Computed values

With transition-state theory on r2SCAN+rVV10, we obtain for the reaction O-H* + HfI4 → O-HfI3* + HI at a full inhibitor layer of acetic acid (bound by AcOH + OH* → C2H3O2* + H2O; 3.4 per nm²), less one molecule per cell, on amorphous SiO2 with 4.1 OH per nm² (1.45 nm² cell, gas at 10 Pa) (remark: not checked against measurements; an unconfirmed saddle; one patch of a glass that a learned potential made; the slab has a lower form; with estimated vibrations) an E_a(from adsorbed state, 250 °C) in the Arrhenius rate law of 0.59 eV, a log10 of the first-order pre-exponential factor for reaction of the adsorbed species in s⁻¹ at 250 °C of 13.1, a log10(k/s⁻¹) from the adsorbed state at 250 °C of 7.5, a common logarithm of the rate coefficient for the reverse process (per second) at 250 °C of 9.4 and a log10 γ (γ = reaction probability per collision) at 250 °C of 0.0. With ωB97M-V//ωB97X-D3(BJ), we obtain for gaseous Cu(allyl)2 (name: bis(allyl)copper) a C 2p weight in the excess-electron MO of the rearranged anion of 59 %, a Cu 3d weight in the excess-electron MO of the rearranged anion of 24 %, a Cu 4s weight in the excess-electron MO of the rearranged anion of 14 % and an RMS orbital radius r_rms of the additional electron in the rearranged negative ion of 2.0 Å.